Calculated properties

At the HSE06 level, Ge on Ga's site with added H near the interface of SiO2 on the polar faces of GaN (3.2 Å into the GaN from interface 1, the Ga face, (0001), of GaN against SiO2) (remark: one site in one model; this method missed its lab check) shows a transition level above valence band of GaN (+2/+1) of 2.44 eV.